DFT results

* Ge2SeTe, nanosheet, uniaxially strained by -1.5% along a shortest lattice vector: DFT-LDA effective mass of electrons 0.11 m_e